First-principles data

When an atomically thin sheet of PtSnSe4 is calculated with HSE03, the ionization potential is 6.01 eV.

We ran DFT-PBE on a sheet of WTiMoS6 (+0.5% uniaxial strain in its plane, at right angles to a shortest lattice vector) and found that its ionization potential is 6.11 eV.

We ran DFT-PBEsol on an atomically thin sheet of ZrSeTe (remark: doubtful) and found that its ionization potential is 5.45 eV.

We ran DFT-HSE06 on an atomically thin sheet of Mo2WS6 and found that its ionization potential is 6.26 eV.

We ran DFT (LDA) on an atomically thin sheet of WSe2 and found that its ionization potential is 5.37 eV.

We ran PBE+D4 on an atomically thin sheet of LiBr (+0.8% biaxial strain in its plane) and found that its ionization potential is 7.28 eV.

We ran DFT-PBE on an atomically thin sheet of LaOBiS2 (+1.6% biaxial strain in its plane) and found that its ionization potential is 5.39 eV.

We ran rVV10 on an atomically thin sheet of ordered W0.5Mo0.5O3 (remark: doubtful) and found that its ionization potential is 8.34 eV.

When an atomically thin sheet of GaTe (+3% uniaxial strain in its plane, at right angles to a shortest lattice vector) is calculated with PBEsol+D3(BJ), the ionization potential is 5.19 eV.

When a sheet of Sb3GaSe4Te2 (+0.5% biaxial strain in its plane) is calculated with HSE06@PBE (remark: doubtful: the k-points may have missed a band edge, or a crossing of bands), the ionization potential is 5.41 eV.

When an atomically thin sheet of ordered MoSe0.5S1.5 is calculated with PW91, the ionization potential is 5.76 eV.

When a sheet of SnGeSb4Te8 (+4% biaxial strain in its plane) is calculated with DFT-HSE06, the ionization potential is 5.14 eV.

When a sheet of Ga6TeSe2S3 (-0.8% uniaxial strain along a shortest lattice vector) is calculated with optB88-vdW (remark: doubtful), the ionization potential is 6.01 eV.

We ran DFT-PBEsol on a sheet of Hf3ZrSe7Te (+2.4% biaxial strain in its plane) and found that its ionization potential is 5.24 eV.

We ran DFT-PBEsol on an atomically thin sheet of ordered InTe0.5Se0.5 (remark: doubtful) and found that its ionization potential is 5.31 eV.

We ran DFT (LDA) on an atomically thin sheet of ordered GeSe0.5Te0.5 (+1% biaxial strain in its plane) and found that its ionization potential is 4.65 eV.